DFT results

α-cristobalite SiO2(101) slab bearing 4.9 single silanols (≡Si-OH) per square nanometer of surface, band of the Si-O stretch of OH bonded to Si and Y (one mode per cell) at the reacting site before the step Y-O-H* + HfCl4 → Y-O-HfCl3* + HCl (earlier: YCp3 binds at O-H and loses Cp as CpH, then H2O replaces the grafted group's Cp with OH, releasing CpH (twice)), simulation cell of 1.6 nm² | r²SCAN+rVV10 (remark: such values missed their lab check in r2SCAN+rVV10; one OH had gained or lost an atom beforehand, which the equation doesn't show; noisy force constants) | ω_harm 880 cm^-1 | ω_harm (D in place of H) 875 cm^-1